CdMgSb₄ (space group C222₁) / r²SCAN+rVV10 / energy of formation -0.07 eV per atom
Ir₇Os₈Li₆ (space group P3̄m1) / r2SCAN / energy of formation -0.12 eV per atom
Mo₄NbGe₁₀ (space group I4/mmm) / r2SCAN / energy of formation -0.13 eV per atom
BiIn₂K₂Sb (space group Cm) / r²SCAN+rVV10 / energy of formation -0.46 eV per atom
TlHf₂C (space group R3̄m) / r2SCAN / energy of formation -0.70 eV per atom
Ti₂Al₂BiY₂KO₁₂ (space group P1) / MS2 / energy of formation -2.96 eV per atom
PbZnCsSb (space group I4/mmm) / r²SCAN+rVV10 / energy of formation -0.26 eV per atom
VN (space group P63/mmc) / r2SCAN / energy of formation -1.24 eV per atom [experiment: VN (Fm-3m): formation enthalpy = -52 kcal/mol (298 K)]
β-TiLi₂O₃ (space group C2/c) / r²SCAN+U / energy of formation -2.88 eV per atom [experiment: formation enthalpy = -1670.7 kJ/mol (298.15 K)]
MoWS₄ (space group P6̄m2) / vdW-DF-cx / energy of formation -0.94 eV per atom
AlReSi (space group P4/nmm) / r²SCAN+rVV10 / energy of formation -0.52 eV per atom
GeSiS4 (space group I-4) / HSE06 / energy of formation -0.55 eV per atom
Pb₂GeO₆ (space group P4₂/mnm) / r2SCAN / energy of formation -1.20 eV per atom
Ag₃MgY₄ (space group Im3̄m) / PBEsol / energy of formation -0.26 eV per atom
AlMoNb₂ (space group P4₂/mmc) / r2SCAN / energy of formation -0.23 eV per atom
Sn₃Ru₁₂MgSc₈ (space group I4/mmm) / r2SCAN / energy of formation -0.52 eV per atom